DFT results

* reaction Ru(PhEt)(chd)* → Ru(cyclo[C(CHCH3)CHCHCHCHCH])(chd)* + H* on Ru(0001) precovered with 5.0 O per nm², 1.59 nm² cell, PhEt: ethylbenzene, chd: 1,3-cyclohexadiene: RPBE//rev-vdW-DF2 (remark: any barrier to entering the layer is left out) energy of the transition state relative to the gas-phase reactant 1.21 eV
* reaction Rh(acac)(cod)* → Rh(CH3C(O)CHC(CH2)O)(cod)* + H* on Rh(111) precovered with 5.7 NH per nm², 1.57 nm² cell, acac: acetylacetonate, cod: 1,5-cyclooctadiene: RPBE//rev-vdW-DF2 (remark: any barrier to entering the layer is left out) energy of the transition state relative to the gas-phase reactant 3.69 eV